According to r2SCAN, tetragonal Hf3 Pd12 Zr1 (space group P4/mmm, tetragonal) has a nearest neighbours (Hf–Pd) of 2.81 Å, a nearest neighbours (Pd–Pd) of 2.81 Å and a nearest neighbours (Zr–Pd) of 2.82 Å.
At the r2SCAN level, hexagonal Cl3 La3 O6 W1 (space group P6_3/m, hexagonal) shows a nearest neighbours (W–O) of 1.93 Å, a nearest neighbours (La–O) of 2.44 Å and a nearest neighbours (La–Cl) of 2.98 Å.
According to r2SCAN+rVV10, triclinic C6H6B2O4F2 (space group P-1, triclinic) has a nearest neighbours (H–O) of 0.97 Å, a nearest neighbours (C–H) of 1.08 Å, a nearest neighbours (B–O) of 1.36 Å, a nearest neighbours (C–F) of 1.36 Å and a nearest neighbours (C–C) of 1.38 Å.
According to r2SCAN, Mn5S6 (space group P-31c) has a nearest neighbours (Mn–S) of 2.48 Å.
According to r2SCAN, monoclinic As3 C3 Ti4 W2 (space group C2/c, monoclinic) has a nearest neighbours (W–C) of 2.09 Å, a nearest neighbours (Ti–C) of 2.15 Å and a nearest neighbours (Ti–As) of 2.57 Å.
According to r2SCAN, Sr2HoTaO6 (space group P21/c) has a nearest neighbours (Ta–O) of 1.99 Å, a nearest neighbours (Ho–O) of 2.23 Å and a nearest neighbours (Sr–O) of 2.51 Å.
According to r2SCAN, Mg2CoH4 (space group Cmcm) has a nearest neighbours (Co–H) of 1.57 Å and a nearest neighbours (Mg–H) of 2.01 Å.
According to r2SCAN, AgAl3 (space group Pmmn) has a nearest neighbours (Ag–Al) of 2.75 Å and a nearest neighbours (Al–Al) of 2.80 Å.
At the r2SCAN+rVV10 level, orthorhombic Ba5 In4 Sb6 (space group Pmmn, orthorhombic) shows a nearest neighbours (In–Sb) of 2.82 Å, a nearest neighbours (Ba–In) of 3.42 Å and a nearest neighbours (Ba–Sb) of 3.45 Å.
At the r2SCAN level, tetragonal Al4 Cu5 (space group I4/mmm, tetragonal) shows a nearest neighbours (Cu–Al) of 2.51 Å.
At the r2SCAN+rVV10 level, monoclinic C14H12N6O6Zn (space group P2_1/c, monoclinic) shows a nearest neighbours (O–H) of 0.98 Å, a nearest neighbours (N–H) of 1.03 Å, a nearest neighbours (C–H) of 1.08 Å, a nearest neighbours (C–O) of 1.24 Å, a nearest neighbours (C–N) of 1.31 Å and a nearest neighbours (C–C) of 1.38 Å.
At the r2SCAN level, hexagonal N1 Zn1 Zr2 (space group P6_3/mmc, hexagonal) shows a nearest neighbours (Zr–N) of 2.26 Å and a nearest neighbours (Zr–Zn) of 2.95 Å.
At the r2SCAN level, monoclinic Ca1 Ga1 Zn1 (space group C2/m, monoclinic) shows a nearest neighbours (Zn–Ga) of 2.59 Å and a nearest neighbours (Ca–Zn) of 3.07 Å.
At the r2SCAN+rVV10 level, monoclinic Li2 Pu1 Se4 Tl2 (space group C2/m, monoclinic) shows a nearest neighbours (Li–Se) of 2.52 Å, a nearest neighbours (Pu–Se) of 2.84 Å and a nearest neighbours (Tl–Se) of 3.31 Å.
At the r2SCAN+U level, cubic Cs2 F6 Pu1 Rb1 (space group Fm-3m, cubic) shows a nearest neighbours (Pu–F) of 2.28 Å, a nearest neighbours (Rb–F) of 2.66 Å and a nearest neighbours (Cs–F) of 3.49 Å.
According to r2SCAN, orthorhombic Cr5 Ge1 V6 (space group Immm, orthorhombic) has a nearest neighbours (V–Cr) of 2.51 Å and a nearest neighbours (V–Ge) of 2.60 Å.